Computed values

Within DFT (PBEsol), InGa₃Al₂P₆ (space group C2) is found to have a K0 of 82 GPa.
Within r2SCAN+D3(BJ)-ATM, a germanium-on-boron substitution (Ge_B) (site 2 of 2) in Ba₅B₄O₁₀F₂ (space group C2/c) (on 1 of 8 sublattice sites) is found to have a net spin magnetic moment per cell of 1 μ_B and a largest local magnetic moment (spin contribution) of 0.147 μ_B.
BeHg3Te4 (space group Amm2) was studied in DFT (PBEsol), where its atomic volume equals 31.2 A^3/atom.
Within r2SCAN+rVV10, an arsenic-on-silicon substitution (As_Si) in Ca₃Pt₄Si₂ (space group C2/m) (on 1 of 6 sublattice sites) is found to have a DOS within ~0.4 eV of EF of 0.435 states/eV per atom.
Within DFT (r2SCAN), LaAgGa₂In (space group F222) is found to have a DOS within ~0.4 eV of EF of 0.264 states/eV per atom.
Within HSE03, a neutral interstitial oxygen atom (Oᵢ) in Pd₅Ag (space group P4/mmm) (54-site supercell) is found to have a DOS within ~0.4 eV of EF of 1.026 states/eV per atom.
a (010)-oriented Ga₂Ti₂O₇ surface (space group P2₁/c) (4.9 Å thick film) was studied in HSEsol, where its CBM depth below vacuum equals 3.63 eV.
A chlorine-on-nitrogen substitution (Cl_N) in Ba₂PdCuN (space group P4/mmm) (on 1 of 6 sublattice sites) was studied in DFT (PBEsol), where its DOS within ~0.4 eV of EF equals 0.306 states/eV per atom.
Within DFT-LDA, Ge4SeTe3 (space group Pmc21) is found to have a computed widest gap in the density of states around EF of 0.422 eV and a computed HOMO-LUMO energy gap ΔEHL of 0.422 eV.
Within HLE16, a (112̄0)-oriented TlCdSbBr₆ surface (space group P312) (3.6 Å thick film) is found to have a CBM depth below vacuum of 5.66 eV.
Within hybrid DFT (HSE06), a sulfur-on-selenium substitution (S_Se) in Ni₃Bi₂Se₂ (space group I2₁3) (on 1 of 8 sublattice sites) is found to have a DOS within ~0.4 eV of EF of 0.224 states/eV per atom.
A neutral Ga vacancy in CuInGa4O8 (space group F-43m) (28-atom cell) was studied in r2SCAN+rVV10, where its DOS within ~0.4 eV of EF equals 0.164 states/eV per atom, its spin polarization P close to the Fermi level equals -85.76 %, its net spin magnetic moment per cell equals 3 μ_B and its largest local magnetic moment (spin contribution) equals 0.794 μ_B.